First-principles data

## monoclinic CdAl₄As₄S [Cm, no. 8]
Meep, on r2SCAN with the gap of HSE06 results
wire grid's extinction ratio at 193 nm: 22.6 dB
wire grid's transmittance at 193 nm: 34 %

## orthorhombic Nd₂Ni₂Ga [Immm, no. 71]
Meep, on r2SCAN results
wire grid's extinction ratio at 193 nm: 14.5 dB
wire grid's transmittance at 193 nm: 27 %